surface reaction H2O(ads) + O(ads) → 2 OH(ads) on Mo(110) / harmonic transition-state theory on r2SCAN+rVV10//rev-vdW-DF2 (remark: the same calculation in rev-vdW-DF2 missed its lab check on barriers) / 300 °C reverse rate constant per site at unit coverages, log10(k/s⁻¹) 8.4
the reaction SiBr2* → SiBr* + Br* on Si-terminated tetragonal MoSi2(112) / harmonic transition-state theory on r2SCAN+rVV10//rev-vdW-DF2 (remark: the same calculation in rev-vdW-DF2 missed its lab check on barriers; the surface itself rearranges) / 300 °C reverse rate constant per site at unit coverages, log10(k/s⁻¹) 7.0
the reaction O3* → O2* + O* on Ru(0001) precovered with 1.9 (Cp) per nm², 1.59 nm² cell / harmonic transition-state theory on RPBE//rev-vdW-DF2 (remark: an adsorbed state may be short-lived; no saddle, as the path falls straight to the products; may be too fast, as any rise to the separated fragments isn't counted; a reactant or product has no intact minimum) / 300 °C reverse rate constant per site at unit coverages, log10(k/s⁻¹) -11.4
the reaction SiCl3N(CH3)2* → SiCl2N(CH3)2* + Cl* on Si-terminated Mo3Si(110) / harmonic transition-state theory on rev-vdW-DF2 (remark: this method missed its lab check on barriers) / 300 °C reverse rate constant per site at unit coverages, log10(k/s⁻¹) -1.5 / log10 of the reactive sticking coefficient at 300 °C -3.5
the reaction Rh(C2H4)2(acac)* + O* → Rh(C2H4)2* + CH3C(O)2CHC(CH3)O* on Rh(211), acac: acetylacetonate / harmonic transition-state theory on rev-vdW-DF2 (remark: this method missed its lab check on barriers; a pose with a barely broken bond is lower; only an estimate, as no saddle converged) / 300 °C reverse rate constant per site at unit coverages, log10(k/s⁻¹) 3.9
dissociation of adsorbed SiH3 into adsorbed SiH2 and H on W(110) / harmonic transition-state theory on r2SCAN+rVV10//rev-vdW-DF2 (remark: the same calculation in rev-vdW-DF2 missed its lab check on barriers) / 300 °C reverse rate constant per site at unit coverages, log10(k/s⁻¹) 8.2
Pt(CH3)3* decomposition to Pt(CH3)2* + CH3* on an Si-terminated PtSi(011) slab with axes labelled so that b < a < c / harmonic transition-state theory on rev-vdW-DF2 (remark: this method missed its lab check on barriers; a pose with a barely broken bond is lower; no saddle was found on the path) / 300 °C reverse rate constant per site at unit coverages, log10(k/s⁻¹) -1.1
the reaction Si2H6* → 2 SiH3* on Si-terminated tetragonal WSi2(112) / harmonic transition-state theory on RPBE//rev-vdW-DF2 / 300 °C reverse rate constant per site at unit coverages, log10(k/s⁻¹) -6.6 / log10 of the reactive sticking coefficient at 300 °C -11.4
reaction Al(dmap)Cl2* → Al(dmap)Cl* + Cl* on Al/Ni-terminated NiAl(110), dmap: 1-dimethylamino-2-propoxide / harmonic transition-state theory on RPBE//rev-vdW-DF2 (remark: the saddle has no imaginary mode on a rigid slab) / 300 °C reverse rate constant per site at unit coverages, log10(k/s⁻¹) 13.1 / log10 of the reactive sticking coefficient at 300 °C -5.7
the reaction SiH2I2* → SiHI2* + H* on Si-terminated CoSi2(111) precovered with 4.0 (Cp) per nm², 1.49 nm² cell / harmonic transition-state theory on RPBE//rev-vdW-DF2 (remark: the layer rearranges into a higher form than its reference, and a lower one may exist) / 300 °C reverse rate constant per site at unit coverages, log10(k/s⁻¹) 12.2
reaction Cl2* → 2 Cl* on Si-terminated NbSi2(10-12) / harmonic transition-state theory on optB88-vdW//rev-vdW-DF2 (remark: the same calculation in rev-vdW-DF2 missed its lab check on barriers; no saddle, as the path falls straight to the products; a reactant or product has no intact minimum) / 300 °C reverse rate constant per site at unit coverages, log10(k/s⁻¹) -20.6
reaction Si2H6* → 2 SiH3* on Si-terminated C54-TiSi2(111) precovered with 3.7 N(CH3)2 per nm², surface cell area 1.36 nm² / harmonic transition-state theory on r2SCAN+rVV10//rev-vdW-DF2 (remark: the same calculation in rev-vdW-DF2 missed its lab check on clean surfaces' barriers; the layer rearranges into a higher form than its reference, and a lower one may exist) / 300 °C reverse rate constant per site at unit coverages, log10(k/s⁻¹) 5.7 / log10(reaction probability per collision from the gas) at 300 °C, site blocking by the layer ignored -8.3
the reaction Cu(iPr-amd)* + H* → Cu* + HiPr-amd* on Al-terminated θ-CuAl2(001), HiPr-amd: N,N'-diisopropylacetamidine, iPr-amd: N,N'-diisopropylacetamidinate / harmonic transition-state theory on RPBE//rev-vdW-DF2 (remark: the surface itself rearranges; the saddle is only one stage's, and another may be higher; DFT didn't follow the whole path) / 300 °C reverse rate constant per site at unit coverages, log10(k/s⁻¹) 8.5
Mo(NH2)I3* → Mo(NH)I3* + H* on the Mo/N-terminated β-Mo2N(001) surface / harmonic transition-state theory on r2SCAN+rVV10//rev-vdW-DF2 (remark: the same calculation in rev-vdW-DF2 missed its lab check on barriers; the program warned about an electronic state; may include the slab's own magnetism) / 300 °C reverse rate constant per site at unit coverages, log10(k/s⁻¹) 3.1
Al(N(CH3)3)* → Al* + N(CH3)3* on Al-terminated RuAl(100) / harmonic transition-state theory on optB88-vdW//rev-vdW-DF2 (remark: the same calculation in rev-vdW-DF2 missed its lab check on barriers; a lower minimum than the products' lies just after the saddle; only an estimate, as no saddle converged) / 300 °C reverse rate constant per site at unit coverages, log10(k/s⁻¹) 8.0
the reaction AlH(N(CH3)2)* → AlH* + N(CH3)2* on Al/Ir-terminated IrAl(110) / harmonic transition-state theory on rev-vdW-DF2 (remark: this method missed its lab check on barriers; the barrier may be far too high, as the path may not begin at the reactant's lowest pose) / 300 °C reverse rate constant per site at unit coverages, log10(k/s⁻¹) 10.0
the reaction SiHCH3* → CH3* + SiH* on Si-terminated TaSi2(10-12) / harmonic transition-state theory on RPBE//rev-vdW-DF2 / 300 °C reverse rate constant per site at unit coverages, log10(k/s⁻¹) 3.2
the reaction Al(CH3)2* + TiCl4* → Al(CH3)2Cl* + TiCl3* on Al-terminated Al3Ti(110) / harmonic transition-state theory on rev-vdW-DF2 (remark: this method missed its lab check on barriers; an adsorbate has partly split; further bonds break past the saddle) / 300 °C reverse rate constant per site at unit coverages, log10(k/s⁻¹) 11.3
reaction Ru(acac)2(CO)2* → Ru(acac)(CO)2* + acac* on Ru/Si-terminated CsCl-type RuSi(110), acac: acetylacetonate / harmonic transition-state theory on RPBE//rev-vdW-DF2 (remark: DFT didn't follow the whole path) / 300 °C reverse rate constant per site at unit coverages, log10(k/s⁻¹) -6.2 / log10 of the reactive sticking coefficient at 300 °C -31.7
reaction dmap* → CH3N(CH3)CH2C(CH3)O* + H* on Ni/Si-terminated NiSi(111) precovered with 10.4 O per nm², 1.16 nm² cell, dmap: 1-dimethylamino-2-propoxide / harmonic transition-state theory on r2SCAN+rVV10//rev-vdW-DF2 (remark: the same calculation in rev-vdW-DF2 missed its lab check on clean surfaces' barriers; the surface itself rearranges; the layer rearranges into a lower form than its reference; the layer has a lower arrangement that the search missed; the search may have missed a lower arrangement of the layer; may include a further rebuilding of the surface; may be too fast, as any rise to the separated fragments isn't counted) / 300 °C reverse rate constant per site at unit coverages, log10(k/s⁻¹) -2.3
elementary step AlH3Br* → AlH3* + Br* on the Al-terminated (110) surface of γ-TiAl / harmonic transition-state theory on r2SCAN+rVV10//rev-vdW-DF2 (remark: the same calculation in rev-vdW-DF2 missed its lab check on barriers; the slab's lower magnetic state isn't used) / 300 °C reverse rate constant per site at unit coverages, log10(k/s⁻¹) 11.6
dissociation of adsorbed O3 into adsorbed O2 and O on Ir(211) / harmonic transition-state theory on rev-vdW-DF2 (remark: this method missed its lab check on barriers; it probably has a faster way to split; no saddle, as the path falls straight to the products) / 300 °C reverse rate constant per site at unit coverages, log10(k/s⁻¹) -11.9 / log10 of the reactive sticking coefficient at 300 °C 0.0
the reaction SiCl3N(C(CH3)(NCH3))(CH3)* → SiCl2N(C(CH3)(NCH3))(CH3)* + Cl* on Ni-terminated δ-Ni2Si(100) (axes b < a < c) / harmonic transition-state theory on rev-vdW-DF2 (remark: this method missed its lab check on barriers; DFT didn't follow the whole path) / 300 °C reverse rate constant per site at unit coverages, log10(k/s⁻¹) -3.9 / log10 of the reactive sticking coefficient at 300 °C 0.0
conversion of surface-bound SiI3N(C(CH3)(NCH(CH3)2))(CH(CH3)2) to surface-bound SiI2N(C(CH3)(NCH(CH3)2))(CH(CH3)2) plus one iodine adatom on the cobalt/silicon-terminated (100) face of CoSi / harmonic transition-state theory on rev-vdW-DF2 (remark: this method missed its lab check on barriers; only an estimate, as no saddle converged) / 300 °C reverse rate constant per site at unit coverages, log10(k/s⁻¹) 3.8 / log10 of the reactive sticking coefficient at 300 °C 0.0